ordered Ga₀.₄Al₀.₆P₀.₈Sb₀.₂ (Imm2, #44), As substituting for P (site 3 of 4), substituted fraction x = 1/12
functional: HSE06
calculated widest gap near the Fermi level: 1.417 eV
calculated gap between filled and empty levels: 1.417 eV

C1 Hf1 N3 Zr3 (P4mm, #99), W substituting for Zr (next to 6 N), substituted fraction x = 1/12
functional: r2SCAN+SOC
substitution energy: 4.30 eV

3R-cuprous aluminate(11-20) surface, d_slab = 10.0 Å
functional: r2SCAN+D3(BJ)
ionization energy: 4.63 eV

TiMnS4 (P2/m), sheet, 2 layers
functional: r²SCAN
largest spin moment on one atom: 3.044 μB

Pb3SnSe3Te (P4mm), (110) surface, 9.4 Å film
functional: HSE06
ionization energy: 4.25 eV

Ru2CoCu (P-6m2), neutral Ru-on-Cu antisite, 36-atom cell
functional: r²SCAN
remark: doubtful
net spin moment of the cell: 14.3 μB

Pb2SeTe (Pmmn), (100) surface, 13.3 Å film
functional: HSE06
remark: doubtful
surface energy: 0.21 J/m2

HfPtSe3Te (C2/m)
functional: r2SCAN+D3(BJ)
calculated band gap: 0.00 eV

VSn2O6 (C2/m)
functional: LDA
remark: doubtful: it includes the strain energy of another functional's geometry
energy of formation: -2.01 eV/atom

Ga1 In5 P6(1 0 0) surface (C2, #5), d_slab = 6.2 Å
functional: r2SCAN+D3(BJ)
ionization energy: 5.37 eV

Cu3 Ni1 Ru3 (Fmm2, #42)
functional: r²SCAN
volume: 12.4 Å³/atom

ZnPSeS2 (C2/m), sheet, 2 layers
functional: r2SCAN+D3(BJ)
electron affinity: 3.77 eV

Co4 Ni3 (P6₃/m, #176), neutral Ni vacancy, 28-atom supercell, Ni-rich conditions
functional: r²SCAN
defect formation energy: 1.72 eV

Ge4 Ni4 Pt3 (P3m1, #156), Fe substituting for Pt (14-fold site), substituted fraction x = 1/9
functional: r²SCAN
lattice constant a: 3.951 Å
lattice constant c: 11.41 Å
mean distance from the doped site to its 14 nearest neighbours: 2.681 Å
change in volume per atom: -0.872 %

Ni3Cu3S8 (R-3m), Au substituting for Cu (6-fold site), 1 in 6
functional: WC
remark: doubtful: it includes the strain energy of another functional's geometry
substitution energy: 0.69 eV

Sb2 Ti6 V1 (P-62m, #189), neutral Sb vacancy, 27-site supercell
functional: r²SCAN
density of states within about 0.4 eV of the Fermi level: 1.046 states/eV per atom